{"formula": "ordered Cd₀.₅Mg₀.₅S₀.₅Se₀.₅", "sg": "No. 25", "xc": "GGA-PBEsol", "static dielectric constant κ": 8}
{"formula": "Ta4WN5", "sg": "P-6m2", "case": "+2% uniaxial strain along [0001]", "xc": "rev-vdW-DF2", "electronic density of states near the Fermi level (within about 0.2 eV) [states/eV per atom]": 0.248, "total energy per atom referenced to zero strain [meV atom⁻¹]": 8.979, "tension-positive uniaxial stress [GPa]": 13.27}
{"formula": "Co₄PtNi₂Al", "sg": "No. 166", "xc": "WC", "net magnetic moment μ [Bohr magnetons per atom]": 0.8}
{"formula": "ZnSiS₃", "case": "sheet", "xc": "rev-vdW-DF2", "mean nearest-neighbor separation [Å]": 2.311, "height difference Δz between the highest and lowest atoms [Å]": 5.968, "cell length a [Å]": 3.478, "average nearest-neighbor distance at the 3-coordinate Zn site [Å]": 2.204}
{"formula": "LiLaW₂Se₈", "sg": "No. 82", "xc": "GGA-PBEsol", "average electron effective mass [m_0]": 0.79}
{"formula": "matlockite-type BaFCl", "xc": "LDA", "direction-averaged hole mass m_h (harmonic mean) [m_0]": 1.315}
{"formula": "MgCd3Zn4O8", "sg": "P3m1", "xc": "MACE-MPA-0 (machine-learned potential)", "C44 [GPa]": 24.52, "Hill-averaged Poisson ratio": 0.373, "aggregate compressional wave velocity V_P [km/s]": 5.106, "polycrystalline shear wave velocity [km/s]": 2.295, "Debye temperature derived from elastic moduli [K]": 319.8}
{"formula": "ordered Cd₀.₅Hg₀.₅S₀.₅Te₀.₅", "sg": "No. 25", "case": "(001) biaxial strain, ε = +1%", "xc": "MS2", "calculated E_gap [eV]": 0.0}
{"formula": "LaBiAl₂O₆", "sg": "No. 155", "xc": "GGA-PBEsol", "direction-averaged hole mass m_h (harmonic mean) [m_0]": 1.727}
{"formula": "InTe", "case": "sheet, +2% in-plane biaxial strain", "xc": "GGA-PBE", "total energy per atom referenced to zero strain [meV atom⁻¹]": 4.684, "average in-plane stress σ_2D (+ tensile, − compressive) [N/m]": 0.956}
{"formula": "TiSnS4", "sg": "Cmmm", "xc": "PET-OMat-S (machine-learned potential)", "V/N [Å^3/atom]": 22}
{"formula": "ordered GeHf₀.₅Ti₀.₅O₃", "sg": "No. 107", "case": "6 GPa", "xc": "GGA-PBE", "average electron effective mass [m_0]": 0.42}
{"formula": "rhombohedral BaTiO₃", "xc": "GGA-PBEsol", "remark": "doubtful", "static dielectric constant κ": 60, "experiment": "static permittivity = 500 (trigonal perovskite, 173 to 203 K, approximate, below 100 MHz)"}
{"formula": "Co₆ZrSiGe₅", "sg": "No. 187", "case": "+1.5% [11̄00] uniaxial strain, lateral dimensions fixed", "xc": "GGA-PBEsol", "electronic density of states near the Fermi level (within about 0.4 eV) [states/eV per atom]": 0.730, "total energy per atom referenced to zero strain [meV atom⁻¹]": 2.701, "tension-positive uniaxial stress [GPa]": 4.745}
{"formula": "Eu₂OSe", "sg": "No. 166", "xc": "GGA-PBE", "crystallographic density D_x [g/cc]": 7.660, "mean nearest-neighbor separation [Å]": 2.713, "cell length a [Å]": 3.902, "c-axis lattice parameter [Å]": 19.67, "average nearest-neighbor distance at the 6-coordinate O site [Å]": 2.630}
{"formula": "Sn2Ge3Si7", "sg": "Cm", "case": "-1.5% uniaxial strain along [001]", "xc": "GGA-PBEsol", "V/N [Å^3/atom]": 22}